Relaxed structures from a DFT study of interstitial W in Al7BN8 (Cm)

They can include metastable forms and reference structures, such as a clean host or a free molecule. Learned potentials proposed many of the starting structures, and made any amorphous part.

A periodic cell (Al42B6N48W, charge -2), relaxed in HSE06 with forces of up to 0.42 eV/Å left:
97
Lattice="9.7657 0 0.0055 4.8829 -9.1373 0.0027 -0.0177 0 -10.5579" pbc="T T T"
Al 7.367 -4.623 -9.823
Al 7.366 -1.469 -9.824
Al 2.51 -4.581 -9.709
N 5.49 -4.565 -9.7
N 10.419 -4.592 -9.745
Al 2.509 -1.51 -9.709
N 5.489 -1.526 -9.701
N 10.419 -1.499 -9.744
N 5.476 -7.657 -9.645
Al 7.36 -7.679 -9.632
N 10.359 -7.572 -9.643
Al 12.243 -7.549 -9.629
N 8.069 -4.882 -8.123
N 8.068 -1.212 -8.122
Al 9.915 -4.663 -7.966
Al 9.915 -1.429 -7.965
Al 4.935 -7.602 -7.873
Al 9.818 -7.628 -7.871
N 3.003 -4.701 -7.856
Al 4.931 -4.591 -7.911
Al 4.929 -1.5 -7.912
N 3.003 -1.39 -7.857
N 7.912 -7.826 -7.792
N 12.793 -7.403 -7.79
N 5.499 -3.045 -7.122
W 7.785 -3.048 -7.083
N 10.365 -3.045 -7.138
N 5.736 -9.112 -7.031
Al 12.264 -9.069 -7.001
Al 7.38 -6.16 -7.003
N 5.542 -6.092 -7.03
N 10.619 -6.117 -7.029
B 12.235 -6.088 -7.034
Al 2.509 -3.046 -7.033
B 2.47 -0.004 -7.041
N 5.542 0 -7.031
N 12.771 -6.061 -5.438
N 3.008 -0.032 -5.444
Al 9.774 -9.135 -5.31
N 12.904 -9.058 -5.257
N 8.02 -6.171 -5.259
Al 4.89 -6.095 -5.312
Al 9.893 -6.082 -5.292
N 3.143 -3.046 -5.296
Al 5.102 -3.046 -5.321
Al 9.848 -3.046 -5.301
Al 0.127 -0.009 -5.297
B 7.803 -3.048 -5.203
Al 7.386 -7.662 -4.389
N 5.51 -7.598 -4.394
N 10.392 -7.631 -4.392
Al 12.267 -7.568 -4.386
N 5.471 -4.622 -4.354
N 10.441 -4.571 -4.399
Al 2.537 -4.529 -4.393
Al 2.537 -1.562 -4.394
N 5.473 -1.47 -4.355
N 10.44 -1.52 -4.399
Al 7.341 -4.801 -4.198
Al 7.344 -1.293 -4.199
N 8.089 -3.046 -3.814
Al 4.947 -7.633 -2.617
N 7.924 -7.594 -2.56
Al 9.83 -7.596 -2.615
N 12.805 -7.636 -2.556
Al 4.965 -4.574 -2.578
Al 9.775 -4.578 -2.649
Al 4.964 -1.518 -2.579
Al 9.776 -1.514 -2.648
N 3.05 -4.411 -2.534
N 3.048 -1.68 -2.534
N 7.889 -4.973 -2.395
N 7.89 -1.119 -2.395
Al 7.446 -3.046 -1.935
N 10.426 -6.08 -1.763
B 2.468 -3.046 -1.78
N 5.59 -3.046 -1.773
N 10.579 -3.046 -1.802
N 0.661 -0.011 -1.768
N 10.567 -9.085 -1.742
B 12.244 -9.025 -1.695
B 7.36 -6.203 -1.696
N 5.684 -6.145 -1.744
Al 12.258 -6.045 -1.724
Al 2.493 -0.046 -1.73
N 12.749 -9.019 -0.167
N 7.866 -6.21 -0.17
N 3.026 -3.046 -0.177
Al 4.881 -9.131 -0.053
Al 9.764 -6.098 -0.051
Al 4.931 -3.046 -0.054
N 8.014 -3.046 -0.082
Al 9.9 -3.046 -0.051
Al 9.884 -9.106 -0.008
Al 5.002 -6.123 -0.009
N 12.902 -6.085 0.002
N 3.135 -0.006 -0.004

A periodic cell (Al42B6N48W, charge -3, net moment 1 μB), relaxed in HSE06 with forces of up to 0.25 eV/Å left:
97
Lattice="9.7657 0 0.0055 4.8829 -9.1373 0.0027 -0.0177 0 -10.5579" pbc="T T T"
Al 7.376 -4.605 -9.813
Al 7.375 -1.487 -9.814
Al 2.507 -4.579 -9.7
N 5.49 -4.565 -9.704
N 10.42 -4.586 -9.74
Al 2.507 -1.512 -9.7
N 5.489 -1.526 -9.704
N 10.419 -1.505 -9.741
N 5.468 -7.662 -9.647
Al 7.355 -7.672 -9.633
N 10.35 -7.567 -9.646
Al 12.237 -7.556 -9.631
N 8.076 -4.938 -8.155
N 8.074 -1.156 -8.154
Al 9.891 -4.648 -7.96
Al 9.891 -1.443 -7.96
Al 4.929 -7.612 -7.873
Al 9.812 -7.618 -7.871
N 3.012 -4.698 -7.854
Al 4.94 -4.591 -7.909
Al 4.939 -1.5 -7.91
N 3.012 -1.392 -7.855
N 7.907 -7.835 -7.794
N 12.788 -7.393 -7.793
N 5.502 -3.045 -7.126
N 10.382 -3.045 -7.127
N 5.739 -9.121 -7.037
N 10.424 -9.129 -7.027
Al 12.266 -9.069 -7.002
Al 7.383 -6.16 -7.004
N 5.541 -6.1 -7.029
N 10.621 -6.108 -7.035
B 12.237 -6.081 -7.039
Al 2.517 -3.046 -7.022
W 7.787 -3.047 -7.025
B 2.472 -0.011 -7.045
N 12.775 -6.057 -5.443
N 3.011 -0.036 -5.447
Al 9.772 -9.129 -5.309
N 12.909 -9.031 -5.26
N 8.025 -6.198 -5.262
Al 4.888 -6.102 -5.311
Al 9.895 -6.073 -5.298
N 3.171 -3.046 -5.292
Al 5.169 -3.046 -5.314
Al 9.849 -3.046 -5.286
Al 0.129 -0.018 -5.304
B 7.819 -3.047 -5.134
Al 7.381 -7.674 -4.389
N 5.508 -7.606 -4.394
N 10.389 -7.623 -4.392
Al 12.263 -7.556 -4.386
N 10.466 -4.578 -4.4
Al 2.556 -4.526 -4.393
Al 2.556 -1.566 -4.393
N 10.465 -1.513 -4.399
N 5.463 -4.639 -4.342
N 5.464 -1.454 -4.343
Al 7.348 -4.799 -4.235
Al 7.349 -1.294 -4.236
N 8.222 -3.047 -3.741
Al 9.744 -4.554 -2.669
Al 9.744 -1.538 -2.668
Al 4.934 -7.644 -2.619
N 7.913 -7.613 -2.563
Al 9.817 -7.585 -2.617
N 12.795 -7.616 -2.56
Al 4.968 -4.581 -2.572
Al 4.968 -1.511 -2.573
N 3.055 -4.408 -2.527
N 3.053 -1.684 -2.526
N 7.86 -4.996 -2.416
N 7.86 -1.097 -2.416
Al 7.448 -3.046 -1.944
N 10.409 -6.063 -1.766
B 2.467 -3.046 -1.778
N 5.591 -3.046 -1.775
N 10.591 -3.046 -1.802
N 0.644 -0.027 -1.771
N 10.552 -9.07 -1.739
B 12.225 -9.017 -1.701
N 5.67 -6.16 -1.741
B 7.342 -6.213 -1.703
Al 12.243 -6.032 -1.723
Al 2.478 -0.059 -1.729
N 12.735 -9.02 -0.18
N 7.852 -6.208 -0.183
N 3.03 -3.046 -0.169
Al 4.932 -3.046 -0.054
N 8.023 -3.046 -0.116
Al 9.904 -3.046 -0.055
Al 9.879 -9.104 -0.005
Al 4.996 -6.125 -0.007
Al 9.749 -6.086 -0.05
N 12.894 -6.083 0.003
N 3.127 -0.007 -0.002
Al 9.749 -0.005 -0.05

A periodic cell (Al42B6N48W, charge +6), relaxed in DD-RSH-CAM with forces of up to 0.17 eV/Å left:
97
Lattice="9.7657 0 0.0055 4.8829 -9.1373 0.0027 -0.0177 0 -10.5579" pbc="T T T"
N 7.98 -9.08 -10.55
Al 9.711 -6.051 -10.535
Al 9.722 -0.036 -10.546
N 7.992 -3.031 -10.33
Al 7.133 -1.391 -9.878
Al 2.684 -4.615 -9.767
Al 2.724 -1.501 -9.774
Al 7.147 -4.641 -9.749
N 5.332 -1.533 -9.663
N 5.448 -7.691 -9.587
Al 7.324 -7.648 -9.605
Al 12.209 -7.572 -9.623
N 10.333 -7.544 -9.59
N 5.331 -4.561 -9.648
N 10.384 -4.523 -9.586
N 10.417 -1.58 -9.589
W 8.854 -2.903 -8.57
N 8.001 -1.442 -8.058
N 3.004 -1.581 -7.955
Al 4.841 -4.599 -7.855
N 2.956 -4.539 -7.945
Al 9.811 -7.684 -7.828
Al 4.918 -7.55 -7.828
Al 10.848 -4.778 -7.821
Al 4.9 -1.538 -7.848
Al 1.156 -1.273 -7.823
N 7.913 -7.658 -7.699
N 12.783 -7.526 -7.709
N 7.777 -4.286 -7.746
N 10.392 -3.014 -7.135
N 5.515 -6.037 -6.987
Al 2.662 -3.052 -6.958
N 5.523 -0.07 -6.995
Al 7.352 -0.015 -6.951
N 5.811 -8.912 -6.875
N 10.668 -6.293 -6.881
Al 7.348 -6.037 -6.921
N 5.602 -3.09 -6.939
B 7.284 -8.617 -6.676
B 12.159 -6.566 -6.701
B 7.028 -3.355 -6.667
N 7.871 -9.037 -5.363
N 12.748 -6.195 -5.369
N 7.769 -3.095 -5.408
Al 9.71 -3.061 -5.314
N 7.978 -0.054 -5.253
Al 4.954 -9.117 -5.198
Al 9.771 -9.132 -5.241
Al 4.882 -6.113 -5.238
N 7.974 -6.065 -5.222
Al 9.835 -6.128 -5.191
N 3.081 -3.051 -5.238
Al 4.935 -3.052 -5.142
Al 2.453 -4.578 -4.383
N 10.344 -4.549 -4.417
N 10.338 -1.563 -4.423
Al 2.45 -1.527 -4.382
Al 12.23 -7.719 -4.29
N 5.478 -7.596 -4.31
N 10.362 -7.649 -4.311
Al 7.346 -7.529 -4.267
N 5.464 -4.607 -4.327
Al 7.326 -4.636 -4.269
N 5.463 -1.5 -4.337
Al 7.321 -1.507 -4.326
Al 4.957 -4.58 -2.557
Al 9.819 -4.603 -2.618
N 3.039 -4.447 -2.569
N 3.042 -1.652 -2.566
Al 4.966 -1.518 -2.562
Al 9.81 -1.501 -2.626
N 12.784 -7.768 -2.496
Al 4.936 -7.648 -2.546
Al 9.822 -7.585 -2.543
N 7.904 -7.457 -2.467
N 7.913 -4.701 -2.459
N 7.909 -1.419 -2.493
B 2.489 -3.051 -1.969
N 10.625 -3.048 -1.923
Al 7.354 -9.128 -1.72
N 10.581 -9.119 -1.714
B 12.2 -9.081 -1.727
N 5.702 -6.111 -1.713
B 7.311 -6.128 -1.711
N 10.407 -6.062 -1.681
Al 12.238 -6.108 -1.724
Al 7.415 -3.054 -1.703
N 5.574 -3.05 -1.695
N 0.642 -0.039 -1.697
N 12.726 -9.088 -0.155
N 2.892 -3.058 -0.249
N 7.829 -6.1 -0.069
Al 4.839 -3.057 -0.059
Al 10.635 -3.059 -0.149
Al 9.846 -9.04 -0.004
Al 4.982 -6.182 -0.001
N 12.895 -6.147 -0.002

A periodic cell (Al42B6N48W, charge +5, net moment 1 μB), relaxed in DD-RSH-CAM with forces of up to 0.17 eV/Å left:
97
Lattice="9.7657 0 0.0055 4.8829 -9.1373 0.0027 -0.0177 0 -10.5579" pbc="T T T"
Al 9.829 -9.072 -10.551
N 7.972 -9.102 -10.538
Al 4.973 -6.144 -10.546
Al 9.71 -6.073 -10.528
Al 9.729 -0.014 -10.543
N 8.085 -3.034 -10.385
Al 7.187 -1.412 -9.908
Al 2.595 -4.558 -9.83
Al 2.642 -1.564 -9.839
N 5.388 -4.551 -9.656
Al 7.22 -4.599 -9.68
N 5.392 -1.543 -9.681
N 5.449 -7.676 -9.586
Al 7.327 -7.649 -9.607
N 10.334 -7.563 -9.588
Al 12.215 -7.562 -9.627
N 10.375 -4.531 -9.592
N 10.412 -1.575 -9.581
W 8.919 -2.791 -8.44
N 7.927 -1.388 -8.072
N 2.949 -4.547 -7.984
N 3.027 -1.616 -8.007
Al 4.846 -4.604 -7.888
Al 4.92 -1.549 -7.882
Al 9.803 -7.684 -7.827
Al 4.917 -7.551 -7.827
Al 10.846 -4.782 -7.829
N 7.737 -4.311 -7.75
Al 1.215 -1.272 -7.818
N 7.91 -7.649 -7.692
N 12.782 -7.521 -7.709
N 10.443 -3.024 -7.075
N 5.504 -6.04 -6.985
Al 2.69 -3.069 -6.97
N 5.5 -0.07 -6.993
Al 7.325 0 -6.951
N 5.821 -8.914 -6.874
N 10.667 -6.295 -6.879
Al 7.348 -6.01 -6.927
N 5.592 -3.098 -6.941
B 7.284 -8.596 -6.666
B 12.162 -6.555 -6.708
B 7.032 -3.399 -6.699
N 7.867 -9.035 -5.358
N 12.747 -6.191 -5.369
N 7.772 -3.103 -5.413
Al 9.717 -3.075 -5.297
N 7.976 -0.052 -5.258
Al 4.954 -9.122 -5.2
Al 9.764 -9.136 -5.242
Al 4.882 -6.112 -5.241
N 7.972 -6.073 -5.217
Al 9.833 -6.131 -5.191
N 3.091 -3.053 -5.239
Al 4.946 -3.054 -5.151
Al 2.461 -4.574 -4.372
N 10.352 -4.559 -4.404
N 10.341 -1.566 -4.418
Al 2.456 -1.536 -4.372
N 10.362 -7.653 -4.31
Al 12.231 -7.718 -4.292
N 5.475 -7.598 -4.309
Al 7.345 -7.528 -4.258
N 5.467 -4.611 -4.326
Al 7.33 -4.637 -4.27
N 5.464 -1.5 -4.339
Al 7.324 -1.514 -4.335
Al 4.953 -4.579 -2.554
Al 9.833 -4.611 -2.615
N 3.036 -4.458 -2.563
N 3.038 -1.641 -2.561
Al 4.962 -1.521 -2.562
Al 9.821 -1.501 -2.626
N 12.787 -7.767 -2.501
Al 4.939 -7.642 -2.54
Al 9.824 -7.593 -2.538
N 7.907 -7.458 -2.459
N 7.925 -4.706 -2.462
N 7.917 -1.42 -2.505
B 2.494 -3.055 -1.865
N 10.614 -3.051 -1.877
Al 7.362 -9.129 -1.715
N 10.585 -9.123 -1.713
B 12.207 -9.078 -1.728
N 5.706 -6.11 -1.709
B 7.317 -6.121 -1.69
N 10.412 -6.072 -1.675
Al 12.247 -6.108 -1.719
Al 7.416 -3.061 -1.71
N 5.586 -3.05 -1.716
N 0.646 -0.035 -1.695
N 2.972 -3.061 -0.307
N 12.739 -9.075 -0.169
Al 10.135 -3.066 -0.16
N 7.834 -6.093 -0.061
Al 4.869 -3.063 -0.063
N 12.892 -6.123 0.006

A periodic cell (Al42B6N48W, charge +4), relaxed in DD-RSH-CAM with forces of up to 0.75 eV/Å left:
97
Lattice="9.7657 0 0.0055 4.8829 -9.1373 0.0027 -0.0177 0 -10.5579" pbc="T T T"
Al 9.843 -9.077 -10.452
Al 4.988 -6.116 -10.528
Al 9.777 -6.117 -10.543
N 12.886 -6.048 -10.497
N 7.913 -3.029 -10.508
Al 9.892 -3.03 -10.533
N 3.139 -0.034 -10.537
Al 7.391 -4.741 -9.767
N 5.587 -1.581 -9.666
Al 2.487 -1.52 -9.685
N 10.4 -1.488 -9.678
Al 7.347 -7.713 -9.623
N 5.469 -7.648 -9.614
N 10.388 -7.581 -9.583
Al 12.258 -7.526 -9.574
Al 2.436 -4.585 -9.626
N 10.3 -4.586 -9.622
N 5.539 -4.543 -9.609
W 7.19 -2.442 -8.539
N 8.18 -1.143 -7.969
Al 4.871 -4.651 -7.871
Al 10.073 -1.43 -7.875
N 7.927 -7.76 -7.792
Al 4.945 -7.593 -7.832
Al 9.834 -7.592 -7.819
N 2.994 -4.671 -7.793
Al 9.88 -4.538 -7.829
N 7.874 -4.4 -7.79
N 3.005 -1.414 -7.824
Al 4.852 -1.412 -7.849
N 12.795 -7.383 -7.744
N 5.76 -9.072 -6.964
N 10.43 -9.122 -6.975
Al 7.352 -6.184 -6.953
N 5.536 -6.078 -6.978
N 10.575 -6.067 -6.987
B 12.216 -6.061 -6.972
N 5.749 -3.075 -7.041
Al 2.484 -3.044 -6.964
N 10.401 -3.004 -6.995
B 7.338 -9.079 -6.938
Al 12.254 -8.949 -6.898
B 7.219 -3.488 -6.667
N 12.736 -6.085 -5.389
N 7.84 -3.17 -5.354
N 2.995 -0.018 -5.403
Al 4.863 -6.103 -5.257
N 8.02 -6.145 -5.267
Al 9.768 -3.064 -5.266
N 3.14 -3.048 -5.258
Al 4.885 -0.005 -5.252
Al 9.898 -6.104 -5.234
Al 4.984 -3.049 -5.198
Al 0.123 -0.012 -5.226
N 8.004 -0.029 -5.193
Al 7.367 -7.629 -4.364
Al 12.244 -7.628 -4.357
Al 2.492 -4.534 -4.369
Al 2.48 -1.566 -4.369
N 10.368 -1.57 -4.353
N 10.375 -7.654 -4.326
N 5.485 -7.593 -4.342
Al 7.375 -4.724 -4.322
N 5.501 -4.599 -4.338
N 10.381 -4.555 -4.349
Al 7.391 -1.563 -4.309
N 5.514 -1.511 -4.345
Al 4.987 -7.635 -2.568
Al 9.804 -7.584 -2.578
Al 4.957 -4.573 -2.567
Al 9.892 -4.622 -2.576
Al 4.95 -1.554 -2.602
Al 9.85 -1.595 -2.572
N 7.908 -7.57 -2.513
N 12.796 -7.607 -2.52
N 7.967 -4.938 -2.522
N 3.061 -4.396 -2.514
N 7.98 -1.806 -2.51
N 3.056 -1.673 -2.513
Al 7.431 -3.395 -1.81
N 10.692 -9.118 -1.651
B 7.363 -6.226 -1.748
N 5.719 -6.108 -1.715
N 10.454 -6.121 -1.689
Al 12.277 -5.966 -1.661
B 2.472 -3.062 -1.728
N 10.621 -3.09 -1.713
N 5.612 -3.024 -1.666
Al 2.476 -0.056 -1.702
N 0.636 -0.04 -1.735
B 12.166 -8.526 -1.583
Al 7.052 -1.398 -0.639
N 12.766 -8.92 -0.28
N 7.901 -6.213 -0.149
N 2.989 -3.067 -0.115
Al 4.885 -9.127 -0.013
Al 4.837 -3.113 -0.001

A periodic cell (Al42B6N48W, charge +3, net moment 1 μB), relaxed in DD-RSH-CAM with forces of up to 0.29 eV/Å left:
97
Lattice="9.7657 0 0.0055 4.8829 -9.1373 0.0027 -0.0177 0 -10.5579" pbc="T T T"
Al 9.752 -6.117 -10.551
Al 4.998 -6.103 -10.535
N 12.874 -6.103 -10.462
Al 9.878 -3.046 -10.539
N 3.133 -0.005 -10.538
Al 4.999 -0.031 -10.55
Al 2.448 -4.516 -9.833
N 5.472 -7.66 -9.668
Al 7.326 -7.657 -9.709
Al 12.241 -7.674 -9.698
Al 7.386 -4.572 -9.713
N 5.53 -4.55 -9.692
Al 7.36 -1.623 -9.664
Al 2.483 -1.475 -9.659
N 10.359 -7.618 -9.618
N 10.362 -4.609 -9.606
N 5.48 -1.565 -9.616
N 10.376 -1.518 -9.621
N 3.246 -4.187 -8.072
Al 9.609 -7.747 -7.953
N 12.905 -7.948 -7.911
Al 5.045 -7.701 -7.889
Al 5.217 -4.492 -7.91
Al 9.71 -4.537 -7.874
Al 9.849 -1.588 -7.864
Al 4.934 -1.512 -7.86
N 7.777 -7.754 -7.809
N 7.816 -4.502 -7.796
N 7.948 -1.852 -7.822
N 3.033 -1.298 -7.783
B 2.888 -5.291 -7.481
N 10.455 -9.086 -6.987
N 10.249 -6.177 -6.954
N 5.408 -6.097 -6.991
Al 7.306 -6.129 -6.956
B 7.343 -3.092 -6.986
N 10.43 -3.106 -6.984
N 5.731 -2.996 -6.975
Al 7.392 -0.362 -7.006
N 0.815 -0.063 -6.992
B 2.419 -0.015 -6.994
Al 2.469 -2.841 -6.935
W 11.913 -6.955 -6.546
N 7.865 -3.061 -5.396
N 2.972 -0.007 -5.399
N 12.832 -9.076 -5.288
Al 9.757 -3.063 -5.256
Al 0.119 -0.014 -5.25
Al 4.853 -0.013 -5.257
Al 4.941 -6.106 -5.18
N 7.874 -6.109 -5.213
N 3.109 -3.075 -5.249
Al 4.993 -3.048 -5.235
Al 9.681 -6.07 -5.085
N 12.81 -6.191 -4.984
N 10.397 -7.628 -4.363
N 10.356 -1.559 -4.358
N 5.493 -1.494 -4.363
N 5.475 -7.639 -4.317
Al 7.333 -7.632 -4.321
N 5.476 -4.574 -4.328
Al 7.334 -4.584 -4.32
N 10.356 -4.558 -4.325
Al 2.472 -4.513 -4.253
Al 2.479 -1.558 -4.345
Al 7.365 -1.52 -4.345
Al 12.269 -7.773 -4.058
Al 4.957 -1.544 -2.578
Al 9.843 -1.529 -2.568
Al 4.991 -7.655 -2.521
Al 9.82 -7.618 -2.531
N 7.922 -7.505 -2.514
N 7.92 -4.72 -2.507
Al 4.955 -4.558 -2.546
Al 9.833 -4.583 -2.532
N 3.038 -4.435 -2.457
N 3.041 -1.661 -2.535
N 7.925 -1.405 -2.528
N 12.838 -7.805 -2.347
N 5.711 -6.1 -1.728
B 7.342 -6.097 -1.719
N 10.442 -6.107 -1.7
Al 12.277 -6.103 -1.655
Al 7.389 -3.059 -1.711
N 10.597 -3.053 -1.724
B 2.467 -3.025 -1.722
N 5.557 -3.041 -1.718
N 0.68 -0.037 -1.7
Al 2.511 -0.028 -1.702
N 5.715 -0.015 -1.734
B 7.355 -0.047 -1.658
N 2.99 -2.996 -0.181
N 7.882 -6.119 -0.138
N 7.857 -0.079 -0.119
N 8.038 -3.077 0.003
Al 4.891 -3.045 -0.018
Al 9.76 -0.039 0

A periodic cell (Al42B6N48W, charge +2, net moment 2 μB), relaxed in DD-RSH-CAM with forces of up to 0.41 eV/Å left:
97
Lattice="9.7657 0 0.0055 4.8829 -9.1373 0.0027 -0.0177 0 -10.5579" pbc="T T T"
Al 4.897 -3.042 -10.551
Al 4.996 -6.068 -10.507
Al 9.78 -6.11 -10.548
N 12.882 -6.117 -10.53
Al 9.879 -3.084 -10.505
N 7.999 -3.035 -10.534
Al 0.253 -0.007 -10.369
N 2.935 -0.007 -10.442
Al 4.773 -0.007 -10.345
N 8.099 -0.007 -10.342
N 5.53 -7.562 -9.576
Al 7.372 -7.58 -9.581
N 10.377 -7.628 -9.627
Al 2.505 -4.61 -9.638
N 10.392 -4.626 -9.632
N 5.509 -4.526 -9.634
Al 7.388 -4.541 -9.636
Al 2.489 -1.572 -9.583
N 10.413 -1.59 -9.574
N 5.495 -1.524 -9.631
Al 12.272 -7.56 -9.544
Al 7.389 -1.591 -9.547
Al 4.975 -4.579 -7.86
Al 9.858 -4.574 -7.857
N 7.95 -7.742 -7.774
Al 4.971 -7.583 -7.815
Al 9.86 -7.627 -7.817
N 3.06 -4.707 -7.81
N 7.943 -4.444 -7.808
Al 9.854 -1.569 -7.813
Al 4.977 -1.525 -7.82
N 3.068 -1.409 -7.776
N 12.818 -7.469 -7.738
N 7.936 -1.682 -7.741
N 5.572 -6.071 -6.985
Al 7.407 -6.075 -6.981
N 10.617 -6.096 -7.011
B 12.246 -6.084 -6.986
Al 2.525 -3.076 -6.984
N 5.734 -3.056 -7.014
B 7.363 -3.068 -6.989
N 10.455 -3.08 -6.983
N 0.842 -0.007 -7.03
B 2.482 -0.007 -7.013
N 5.574 -0.007 -6.977
Al 7.407 -0.007 -6.959
N 12.753 -6.063 -5.42
N 7.87 -3.089 -5.423
N 3.028 -0.007 -5.425
Al 4.885 -6.077 -5.293
N 8.062 -6.085 -5.265
Al 9.931 -6.075 -5.271
N 3.179 -3.066 -5.267
Al 5.048 -3.077 -5.274
Al 9.768 -3.075 -5.291
Al 0.136 -0.008 -5.281
Al 4.915 -0.007 -5.268
N 8.017 -0.007 -5.214
Al 7.384 -7.588 -4.478
Al 2.501 -1.563 -4.481
N 5.549 -7.591 -4.447
Al 12.282 -7.59 -4.417
Al 7.394 -4.626 -4.362
Al 2.511 -4.526 -4.365
Al 7.4 -1.562 -4.419
N 10.432 -1.561 -4.444
N 10.386 -7.631 -4.325
N 5.513 -4.608 -4.335
N 10.396 -4.544 -4.333
N 5.503 -1.521 -4.327
Al 9.585 -7.427 -2.68
N 13.096 -7.435 -2.686
Al 4.703 -1.725 -2.683
N 8.215 -1.717 -2.688
Al 5.283 -7.489 -2.649
N 7.731 -7.443 -2.562
Al 4.967 -4.555 -2.568
Al 9.85 -4.599 -2.565
N 2.847 -1.708 -2.564
Al 10.168 -1.663 -2.646
N 7.939 -4.745 -2.502
N 3.057 -4.407 -2.504
N 4.806 -0.007 -1.761
B 6.113 -0.008 -1.807
N 10.439 -6.143 -1.728
N 5.75 -6.006 -1.672
B 7.329 -6.026 -1.696
Al 12.29 -6.028 -1.705
B 2.446 -3.125 -1.698
Al 7.407 -3.124 -1.708
N 10.633 -3.148 -1.671
N 5.557 -3.009 -1.732
N 0.595 -0.007 -1.702
Al 2.569 -0.006 -1.69
W 8.087 -0.008 -1.738
N 7.909 -6.09 -0.121
N 3.026 -3.061 -0.124

A periodic cell (Al42B6N48W, charge +1, net moment 1 μB), relaxed in DD-RSH-CAM with forces of up to 0.40 eV/Å left:
97
Lattice="9.7657 0 0.0055 4.8829 -9.1373 0.0027 -0.0177 0 -10.5579" pbc="T T T"
N 8.016 -3.047 -10.499
Al 2.504 -4.608 -9.757
Al 2.502 -1.485 -9.761
Al 7.388 -4.589 -9.676
N 10.436 -4.598 -9.727
Al 7.386 -1.503 -9.683
N 10.434 -1.494 -9.729
Al 7.389 -7.656 -9.65
N 5.507 -7.649 -9.628
N 10.39 -7.58 -9.626
Al 12.273 -7.573 -9.647
N 5.491 -4.569 -9.633
N 5.49 -1.523 -9.633
N 8.231 -4.784 -7.975
Al 4.722 -4.739 -7.968
Al 4.712 -1.346 -7.97
N 8.227 -1.308 -7.979
Al 4.963 -7.596 -7.857
Al 9.846 -7.632 -7.855
N 2.861 -4.765 -7.853
Al 10.15 -4.686 -7.921
Al 10.162 -1.407 -7.922
N 2.854 -1.331 -7.857
N 7.936 -7.781 -7.792
N 12.82 -7.45 -7.789
N 4.791 -3.042 -7.08
B 6.135 -3.032 -7.142
W 8.036 -3.037 -7.069
B 7.33 -9.065 -6.991
Al 12.287 -9.072 -6.993
N 5.753 -9.045 -6.963
Al 7.408 -6.156 -6.997
N 10.639 -6.185 -6.963
B 12.215 -6.16 -6.993
N 5.556 -6.052 -7.025
Al 2.601 -3.048 -6.978
N 10.396 -3.047 -6.982
N 5.552 -0.038 -7.027
N 7.912 -9.127 -5.411
N 12.797 -6.103 -5.405
Al 4.919 -6.079 -5.286
N 8.021 -6.074 -5.261
Al 4.918 -0.013 -5.287
N 8.019 -0.02 -5.262
Al 5.018 -9.114 -5.241
Al 9.903 -6.117 -5.239
N 2.982 -3.047 -5.167
Al 4.833 -3.045 -5.14
Al 10.01 -3.048 -5.112
N 8.151 -3.049 -5.034
N 10.411 -7.663 -4.365
Al 12.291 -7.652 -4.367
N 5.528 -7.567 -4.367
Al 7.408 -7.578 -4.369
N 5.515 -4.562 -4.367
N 5.513 -1.528 -4.367
Al 2.518 -4.602 -4.319
Al 7.414 -4.606 -4.293
N 10.447 -4.629 -4.306
Al 2.517 -1.492 -4.32
Al 7.411 -1.489 -4.295
N 10.445 -1.466 -4.307
Al 4.992 -7.618 -2.594
Al 9.875 -7.612 -2.591
Al 4.997 -4.56 -2.562
Al 9.872 -4.606 -2.553
Al 4.997 -1.532 -2.563
Al 9.871 -1.487 -2.553
N 12.843 -7.744 -2.536
N 7.96 -7.486 -2.539
N 7.952 -4.726 -2.472
N 3.087 -4.448 -2.502
N 3.086 -1.643 -2.503
N 7.951 -1.367 -2.473
N 10.624 -3.046 -1.754
N 5.586 -9.112 -1.716
Al 7.422 -9.115 -1.714
N 10.631 -9.135 -1.747
B 12.264 -9.131 -1.717
N 5.748 -6.095 -1.75
B 7.381 -6.097 -1.717
N 10.469 -6.118 -1.713
Al 12.305 -6.114 -1.71
B 2.499 -3.047 -1.738
N 5.592 -3.046 -1.711
Al 7.426 -3.046 -1.688
N 7.882 -6.118 -0.151
N 3.043 -3.047 -0.153
N 12.764 -9.111 -0.149
Al 4.896 -9.125 -0.021
N 8.072 -9.117 0.003
Al 9.942 -9.11 -0.008
Al 5.059 -6.119 -0.01
Al 9.78 -6.104 -0.018
N 12.955 -6.112 0.006
Al 4.93 -3.047 -0.001
Al 9.918 -3.047 -0.001
